At the RPA@PBEsol level, CoPtPdCu (space group F-43m) (remark: doubtful: it includes the strain energy of another functional's geometry) shows an E_f of -0.11 eV per atom.
At the r2SCAN level, BaIrSnO6 (space group P312) shows an E_f of -1.69 eV per atom.
At the MACE-MPA-0 (machine-learned potential) level, CrCuPd6 (space group P4/mmm) (remark: not the ground state) shows an E_f of -0.08 eV per atom.
At the r2SCAN+D4 level, Cd3Hg3S2Te4 (space group Pm) (remark: doubtful: it includes the strain energy of another functional's geometry) shows an E_f of -0.37 eV per atom.
According to HSE06, Li2SnS2Se (space group Cmc2_1) (remark: doubtful: it includes the strain energy of another functional's geometry) has an E_f of -0.97 eV per atom.
According to WC, Pt2Pd3Si4 (space group P3m1) (remark: doubtful: it includes the strain energy of another functional's geometry) has an E_f of -0.36 eV per atom.
At the PBEsol level, Sr2RhCdN (space group P4/mmm) shows an E_f of -0.51 eV per atom.
At the PBEsol level, ScPO4 (space group P6_222) shows an E_f of -2.90 eV per atom.
According to LDA, PtAu (space group Cmmm) (remark: doubtful: it includes the strain energy of another functional's geometry) has an E_f of 0.05 eV per atom.
At the PBEsol level, Ni5InP (space group P4/mmm) shows an E_f of -0.37 eV per atom.
At the PET-MAD-S 1.6 (machine-learned potential) level, W4Ru5Ag (space group C2/m) shows an E_f of 0.21 eV per atom.
According to PBEsol, KLi2IrH6 (space group P-3m1) has an E_f of -0.46 eV per atom.
At the BLYP level, LiMgPtBi (space group F-43m) shows an E_f of -0.49 eV per atom.
At the MACE-MPA-0 (machine-learned potential) level, TaCoIrAl5 (space group P2) (P2 order) shows an E_f of -0.38 eV per atom.
At the LDA level, CaGaAlSe3Te (space group P1) (remark: doubtful: it includes the strain energy of another functional's geometry) shows an E_f of -0.94 eV per atom.
At the PET-OMat-S (machine-learned potential) level, Au2Cu2SnBi (space group Cmmm) shows an E_f of -0.05 eV per atom.
At the AM05 level, Cr4BC (space group I422) (remark: doubtful: it includes the strain energy of another functional's geometry) shows an E_f of -0.25 eV per atom.
According to r2SCAN+rVV10+SOC, BaAgCuPb2 (space group P4/nmm) has an E_f of -0.31 eV per atom.
At the r2SCAN level, AuAgSn4 (space group Imma) shows an E_f of 0.04 eV per atom.
At the HSE06 level, Y6Cu4AgAu (space group I4/mmm) shows an E_f of -0.38 eV per atom.
According to rSCAN, ordered Cs2AuAs0.5P0.5 (space group Amm2) (remark: doubtful: it includes the strain energy of another functional's geometry) has an E_f of -0.55 eV per atom.
According to PET-OMAD-S (machine-learned potential), AlSb (space group P6_3/mmc) has an E_f of 0.02 eV per atom. In the lab, AlSb (cubic, F-43m) shows a formation enthalpy of -50.2 kJ/mol (298 K).
According to r2SCAN, Lu2CuN3 (space group Immm) has an E_f of -1.09 eV per atom.
At the r2SCAN level, BaLuO6I (space group P312) shows an E_f of -2.17 eV per atom.